We ran harmonic transition-state theory on RPBE//rev-vdW-DF2 on HCOOH* → COOH* + H* on Ru(0001) precovered with 1.3 cod nm⁻² (1.59 nm² cell, cod: 1,5-cyclooctadiene) and found that its lg(k_fwd/s⁻¹) at 200 °C is 8.1, its lg(k_fwd/s⁻¹) at 300 °C is 8.9, its lg(k_fwd/s⁻¹) at 400 °C is 9.4 and its log10 of the backward rate constant in site⁻¹ s⁻¹ at 300 °C and unit coverages is 1.9.

We ran HSE06-D3(BJ)//r2SCAN+rVV10 on the reaction Si* + F* + CF3COOH(g) → Si(CF3COO)* + HF(g) at a top Si atom (originally bonded to 3 N and 1 F) on β-Si₃N₄(0001) surface terminated with 6.0 F and 6.0 NH per nm² (1.50 nm² slab cell) (remark: not checked against measurements) and found that its ΔE_uptake of the ligand is 0.38 eV.

We ran r2SCAN with HSE06 band edges on Ni on Si's site in ZrSiO4 in I41/amd (remark: this method missed its lab check on levels) and found that its zero-phonon line for hole capture in charge state -2 is 3.68 eV, its Franck-Condon shift d_FC for capture of a hole by a center of charge -2 is 0.91 eV, its mean phonon energy ħω for hole capture at q = -2 is 81 meV, its lower bound on the Huang–Rhys factor S for hole capture in charge state -2 is 11.2, its ΔE_b (classical, nonradiative hole capture, q = -2) is 2.12 eV and its PL band width W(300 K) for hole capture by the -2 state is 0.67 eV.

We ran HSE06 on r2SCAN geometries on an O atom (bonded to 3 In and 1 Ga; 2.68 Å from the defect) at an O vacancy holding one H (charge -1; as H on metal; the missing O was bonded to 2 In and 1 Ga; nearest metals Ga at 1.6 Å, In at 1.9 Å, In at 2.4 Å, In at 3.1 Å and Ga at 3.1 Å) in In-Ga-O in the amorphous phase (In:Ga at. ratio 2:1) (remark: such values missed their lab check; a learned potential made the glass; metals trap two of the electrons, and in HSE06 such forms are almost never as stable as charge +1) and found that its ¹⁷O NMR quadrupolar coupling parameter C_Q is 2.13 MHz.

When the protonolysis reaction IrCl(CO)₃(g) + HI(g) → IrI(CO)₃(g) + HCl(g) is calculated with ωB97M-V//ωB97X-D3(BJ) (remark: this method missed its lab check on transition metals' reaction enthalpies), the Δ_rH(298 K) is -33.5 kJ mol⁻¹, the ΔG of reaction at 100 °C and 1 bar is -31.5 kJ mol⁻¹, the ΔG of reaction at 200 °C and 1 bar is -30.7 kJ mol⁻¹, the ΔG of reaction at 300 °C and 1 bar is -30.0 kJ mol⁻¹ and the ΔG of reaction at 400 °C and 1 bar is -29.2 kJ mol⁻¹.

We ran ωB97M-V/SMD//B3LYP-D4 on TS1 for Si–Ge bond cleavage in Si(GeH₃)(OH)₂-GeH₃ (SiGe cluster model) by aqueous HF₂⁻ (6 further explicit waters, etchant at 1 mol/L, associative path; at this point: Si-F forms) and found that its Si–Ge(leaving group) Wiberg bond index is 0.91, its IAO partial charge of the central Si is 1.15 e, its IAO charge on the leaving Ge is 0.17 e and its Wiberg bond index (WBI) for the incipient Si–F bond is 0.20.

We ran r2SCAN on HSE06 geometries on F_O-Ca_Ga in β-Ga₂O₃ (charge +1, spin 1/2, on the O site with 3 Ga at a mean 1.91 Å and the Ga site with 6 O at a mean 2.00 Å, about C1 symmetry, nucleus: O with 2 Ga at 1.90 to 2.07 Å and 1 Ca at 2.31 Å, with the most spin) (remark: in a test radical the isotropic part was over 25% off the all-electron value) and found that its isotropic hyperfine interaction with the oxygen-17 nucleus is -90.3 MHz and its anisotropic ¹⁷O hyperfine coupling constant b (A∥ = a + 2b) is -106 MHz.

When Hf on Y's site next to interstitial H in cubic Y2O3 in Ia-3 (charge 0, C1 symmetry, local vibrational mode: the 2nd highest of 3) is calculated with r2SCAN, the deuterium isotopic shift Δν in the harmonic approximation (D substituted for the defect H) is -311.1 1/cm and the harmonic frequency ratio r = ω(H)/ω(D) for deuterium substitution of the defect's hydrogen is 1.390.

We ran ωB97X-D3(BJ) on the protonolysis reaction WCl₆(g) + CH₃SH(g) → W(CH₃S)Cl₅(g) + HCl(g) and found that its W-S bond length in the first product (bond formed by the reaction) is 2.31 angstrom, its Mayer bond order of the first product's new tungsten–sulfur bond is 1.35, its W Hirshfeld charge (first product) is 0.52 e, its d(H–Cl) of the new bond in the second product is 1.28 angstrom and its MBO(H–Cl) for the new bond in the second product is 0.99.

We ran PBEsol on the band of the rock of GeH3 bonded to Ge (4 modes per cell) at the reacting site after the step Ge2H6(g) → GeH3* + GeH3* (at two bonded surface atoms (bare Ge and bare Ge)) on otherwise H-terminated Si(110) (1.3 nm² per periodic cell) (remark: not checked against measurements; the product may have lower forms) and found that its infrared intensity I_⊥ (per cell, field perpendicular to the surface plane) is 1.9 km/mol.

We ran r2SCAN+rVV10 on the band of the O-H stretch of weakly hydrogen-bonded OH bonded to Si (the higher in wavenumber of 2 such; one mode per cell) at the reacting site after the step O-MoOCl3* + NH3 → O-MoOCl2(NH2)* + HCl (earlier: MoOCl4 binds at O-H and loses Cl as HCl) on SiO₂(101) (α-cristobalite, 4.9 single silanols/nm²) (1.6 nm² per periodic cell) (remark: such values missed their lab check in r2SCAN+rVV10; the product may have lower forms) and found that its vibrational frequency in the harmonic approximation is 3784 1/cm and its harmonic frequency of the deuterated isotopologue (D replacing H) is 2756 1/cm.

When a surface Hf atom (bonded to 7 O; 1.2 Å below the adsorbate-free surface's top heavy atom) beside reacted F2 (split into 2 × F (on Hf)) on bare monoclinic HfO2(001) (coverage 0.95 per nm²) is calculated with r2SCAN ΔSCF on r2SCAN+rVV10 geometries (remark: its lab check passed, but had no case like this; the surface is metastable, as it has a lower form; other products may be lower; less sure for a transition metal in a compound), the binding energy offset of the hafnium 4f7/2 photoemission peak from the substrate's own peak is -0.12 eV, the Hf 4f7/2 CLS in the initial-state approximation, relative to the substrate peak is -0.31 eV and the final-state term of ΔE_B(Hf 4f7/2) relative to the substrate peak is 0.19 eV.

We ran HSE06 on r2SCAN geometries on an O atom (bonded to 3 Ga at 1.82 to 1.90 Å) (the higher in coupling of 2 such) in amorphous In-Ga oxide (In:Ga = 1:5) (defect-free, quenched sample 4) (remark: such values missed their lab check; a learned potential made the glass) and found that its ¹⁷O NMR quadrupolar coupling parameter C_Q is 5.25 MHz.

When the removal of one surface atom as GeF(g) on Ge(100)-(2×1), with one H on each dimer atom, after replacing 0.8 H per nm² by F (1.28 nm² cell) is calculated with HSE06//r2SCAN+rVV10 (remark: not checked against measurements; an upper bound), the removal energy at the easiest site found, with any ligands taken from the surface is 4.86 eV.

When randomly placed Zr atoms on Rh sites in Rh in Fm-3m (12.0 per 100 lattice sites) is calculated with PBEsol, the calculated density is 11.8 g/cm^3 and the volume change relative to the perfect crystal with the same number of lattice sites (uncertainty at least 0.5 percentage points) is 5.8 %.

When the dissociation of adsorbed CH₃CH₂CHC into adsorbed CH₃CHCHC and H on Pt(111) is calculated with r2SCAN+rVV10//rev-vdW-DF2 (remark: the same calculation in rev-vdW-DF2 missed its lab check), the reaction barrier measured from the adsorbed reactant is 0.91 eV.

When gaseous Ge(NHMe)(NEtMe) (name: (ethylmethylamido)(methylamido)germanium) is calculated with binary-encounter-Bethe (BEB) theory on Hartree-Fock orbitals with an ωB97M-V threshold (remark: not checked against measurements), the ⟨σ_ion v⟩ for Maxwellian electrons at kT_e = 2 eV is 8e-16 m³/s, the ⟨σ_ion v⟩ for Maxwellian electrons at kT_e = 3 eV is 5.1e-15 m³/s and the ⟨σ_ion v⟩ for Maxwellian electrons at kT_e = 5 eV is 2.8e-14 m³/s.

We ran HSE06 on r2SCAN+rVV10 geometries on wurtzite Al₀.₆₇Sc₀.₃₃N co-doped with Si on 2.08% of cation sites and C on 2.08% of anion sites (zero stress, single Al₃₁Sc₁₆SiCN₄₇ SQS, homogeneous polarization switching via the nonpolar h-BN-like phase) (remark: not checked against measurements) and found that its energy barrier to polarisation reversal, ΔE_b is 92.3 meV per formula unit.

We ran r2SCAN+rVV10 on a rearranged form of fluorinated α-Al2O3(1-102), with terminal F and bridging F, after replacing 3.3 O per nm² by 2 F each (1.22 nm² slab cell) (remark: a rebuilt layer, which a real surface needn't reach) and found that its mean Bader charge before the modification, lifted surface Al bonded to 1 F of the added atoms is 2.62 e, its Bader charge after modification (mean), lifted surface Al bonded to 1 added F is 2.65 e, its mean length of the intact back bonds to F before the modification (lifted surface Al bonded to 1 F of the added atoms) is 1.832 Å and its mean length of the intact back bonds to F after the modification (lifted surface Al bonded to 1 F of the added atoms) is 1.799 Å.

We ran r2SCAN on interstitial Y in amorphous ZrO₂ (charge state q = +3, arithmetic mean over cells) (remark: a learned potential made the glass) and found that its Bader net charge q_B of Y at the initial site of the migration path is 2.25 e, its total magnetisation at the starting point of the migration path is 0.0 Bohr magnetons, its distance from Y to its nearest atom at the start of migration is 2.20 angstrom and its lattice strain energy of the amorphous network before the migration jump is 3.90 eV.

When acid hydrolysis of the B-O bond in B(OH)₂-OSi(OH)₃ (a borosilicate glass cluster model) with H₃O⁺ in aqueous solution (explicit solvation by 2 further H2O, 1 mol dm⁻³ etchant, by an associative mechanism) is calculated with r2SCAN-D4/SMD//B3LYP-D4 (remark: this method missed its lab check; the change with temperature is unreliable; probably too high, as the hydronium must stay beside the bond), the decadic logarithm of the Eyring–Polanyi rate per bond in s⁻¹ at 80 °C with etchant at 1 mol dm⁻³ is 2.6 and the decadic logarithm of the Eyring–Polanyi rate per bond in s⁻¹ at 160 °C with etchant at 1 mol dm⁻³ is 2.8.

When an In atom (neighbours O at 2.11, 2.12, 2.17, 2.27 and 2.30 Å; H at 1.98 Å; nearest metal In at 3.18 Å; 1.97 Å from the defect) at an O vacancy holding one H (charge +1; as H on metal; the missing O was bonded to 3 In; nearest metals In at 2.0 Å, In at 2.1 Å, In at 2.4 Å, Ga at 3.1 Å and Zn at 3.3 Å) in amorphous multicomponent oxide with In, Ga and Zn cations in a mole ratio of 2:3:1 is calculated with r2SCAN ΔSCF (remark: not checked against measurements; a learned potential made the glass; without the cell's charged background, about 0.2 eV higher per unit of positive charge), the In 3d chemical shift in binding energy, referenced to the average of all In sites in the defect-free film is 0.01 eV.

When the reaction PH3(g) → PH2* + H* (dissociative adsorption) at the two atoms of one dimer (bare Si and bare Si) on otherwise H-terminated 3C-SiC(001)-(2×1) surface (in-plane supercell area 1.52 nm²) is calculated with RPBE//r2SCAN+rVV10 (remark: r2SCAN+rVV10 missed its lab check on barriers), the activation energy from the adsorbed state is 0.39 eV, the E_TS relative to separated reactants is -0.10 eV and the backward reaction barrier is 2.30 eV.

We ran r2SCAN on the point defect In_N in ZrN in Fm-3m and found that its q_Bader(In) is -1.35 e, its μ(In) is 0 Bohr magnetons, its relaxation volume is 21.5 Å^3, its d_min(In-Zr) is 2.54 angstrom and its d_min(In-N) is 3.30 angstrom.